DFT results

compound, space group, case, method, remark, result
LuCu2O4, I41/a, -, "Meep, on r²SCAN with the gap of HSE06", -, wire-grid extinction ratio at 248 nm 18.3 dB; wire-grid transmittance at 248 nm 46 %
Sr₂MnO₄, "I4/mmm, tetragonal", -, "Meep, on r²SCAN with the gap of HSE06", -, wire-grid extinction ratio at 248 nm 22.5 dB; wire-grid transmittance at 248 nm 49 %
NaLi₂Pb₃, "P6/mmm, hexagonal", -, "Meep, on r²SCAN", -, wire-grid extinction ratio at 248 nm 16.4 dB; wire-grid transmittance at 248 nm 43 %
YCu3O2(SeO3)2Cl, Pmmn, -, "Meep, on r²SCAN+U with the gap of HSE06", -, wire-grid extinction ratio at 248 nm 7.0 dB; wire-grid transmittance at 248 nm 75 %
BaNiF₄, "Cmc2₁, orthorhombic", -, "Meep, on r²SCAN+U with the gap of HSE06", -, wire-grid extinction ratio at 248 nm -0.1 dB; wire-grid transmittance at 248 nm 99 %
NiVTe₂, "P3̄m1, trigonal", -, "Meep, on r²SCAN", -, wire-grid extinction ratio at 248 nm 38.5 dB; wire-grid transmittance at 248 nm 43 %
LiLa2MoO6, P21/c, -, "Meep, on r²SCAN+U with the gap of HSE06", -, wire-grid extinction ratio at 248 nm 17.7 dB; wire-grid transmittance at 248 nm 56 %
MnFe₃Si₄, "R3, rhombohedral", "gap: HSE06, wavelength: 248, period: 100, width: 30, height: 125", "Meep, on r²SCAN", -, wire-grid extinction ratio at 248 nm 40.1 dB; wire-grid transmittance at 248 nm 43 %
LiSn₄Se₈, "F4̄3m, cubic", -, "Meep, on r²SCAN", -, wire-grid extinction ratio at 248 nm 43.1 dB; wire-grid transmittance at 248 nm 38 %
NaLiMgGe, "F4̄3m, cubic", -, "Meep, on r²SCAN+rVV10 with the gap of HSE06", -, wire-grid extinction ratio at 248 nm 21.5 dB; wire-grid transmittance at 248 nm 56 %
PrAg₂Sn₂, "I4/mmm, tetragonal", -, "Meep, on r²SCAN+rVV10", -, wire-grid extinction ratio at 248 nm 25.0 dB; wire-grid transmittance at 248 nm 50 %
Sr4IrO6, R-3c, -, "Meep, on r²SCAN with the gap of HSE06", -, wire-grid extinction ratio at 248 nm 4.4 dB; wire-grid transmittance at 248 nm 82 %
GdVO4, I41/amd, -, "Meep, on r²SCAN with the gap of HSE06", -, wire-grid extinction ratio at 248 nm 3.5 dB; wire-grid transmittance at 248 nm 89 %
MgCd₂ZnTe₄, "I4̄, tetragonal", -, "Meep, on r²SCAN with the gap of HSE06", -, wire-grid extinction ratio at 248 nm 44.0 dB; wire-grid transmittance at 248 nm 38 %
ZnTeO3, Pbca, -, "Meep, on r²SCAN with the gap of HSE06", -, wire-grid extinction ratio at 248 nm 5.4 dB; wire-grid transmittance at 248 nm 83 %
Cu11V6O26, P-1, -, "Meep, on r²SCAN+U with the gap of HSE06", -, wire-grid extinction ratio at 248 nm 19.0 dB; wire-grid transmittance at 248 nm 54 %
InSb2Te4, R-3m, -, "Meep, on r²SCAN+rVV10", -, wire-grid extinction ratio at 248 nm 12.4 dB; wire-grid transmittance at 248 nm 39 %
BaMnS₂, "Pnma, orthorhombic", -, "Meep, on r²SCAN with the gap of HSE06", -, wire-grid extinction ratio at 248 nm 20.3 dB; wire-grid transmittance at 248 nm 51 %
CaNi₂Zn₃, "P6/mmm, hexagonal", -, "Meep, on r²SCAN", -, wire-grid extinction ratio at 248 nm 15.1 dB; wire-grid transmittance at 248 nm 39 %
Sr₃InIrO₆, "R3̄c, rhombohedral", -, "Meep, on r²SCAN with the gap of HSE06", -, wire-grid extinction ratio at 248 nm 6.4 dB; wire-grid transmittance at 248 nm 78 %
LaIn₅, "Immm, orthorhombic", "gap: HSE06, wavelength: 248, period: 100, width: 30, height: 150", an index that was given by hand, with an index that was given by hand, wire-grid extinction ratio at 248 nm 16.1 dB; wire-grid transmittance at 248 nm 43 %; film's refractive index n at 248 nm 1.03; film's extinction coefficient k at 248 nm 2.09
Ba6Cd2Zn, Fmmm, -, "Meep, on r²SCAN", -, wire-grid extinction ratio at 248 nm 7.4 dB; wire-grid transmittance at 248 nm 31 %
NaPrPb, "Pnma, orthorhombic", -, "Meep, on r²SCAN", -, wire-grid extinction ratio at 248 nm 20.0 dB; wire-grid transmittance at 248 nm 46 %
ErCu6O8Cl, Fm-3m, -, "Meep, on r²SCAN+U", -, wire-grid extinction ratio at 248 nm 7.1 dB; wire-grid transmittance at 248 nm 58 %